DFT results

Within r²SCAN+rVV10, WBi2O7 [P-1, triclinic] is found to have a formation energy of -1.64 eV/atom.

Within r²SCAN, Au2Mo4Ca [R-3m, rhombohedral] is found to have a formation energy of -0.07 eV/atom.

RhZn2BiO5 [Cmmm, orthorhombic] was studied in r²SCAN+rVV10, where its formation energy equals -1.28 eV/atom.

Within r²SCAN+rVV10, MnP-type RuP is found to have a formation energy of -0.64 eV/atom.

CoFe4V [P4/mmm, tetragonal] was studied in r²SCAN, where its formation energy equals -0.13 eV/atom.

Within r²SCAN, Sn5AlCa [R-3m, rhombohedral] is found to have a formation energy of -0.19 eV/atom.

Within r²SCAN, CuIn2Ge2N5 [R-3m] is found to have a formation energy of 0.07 eV/atom.

Within r²SCAN, BiCa2SrN3 [C2/m, monoclinic] is found to have a formation energy of -0.83 eV/atom.

Within r²SCAN+rVV10, Bi2SbTe5 [R-3m, rhombohedral] is found to have a formation energy of -0.13 eV/atom.

Ga4ZnMnTi2 [P4/mmm, tetragonal] was studied in PBEsol, where its formation energy equals -0.38 eV/atom.

Bi2SnO6 [P-31c] was studied in r²SCAN, where its formation energy equals -1.31 eV/atom.

CaYFe4Si4 [P4/mmm] was studied in PBEsol, where its formation energy equals -0.62 eV/atom.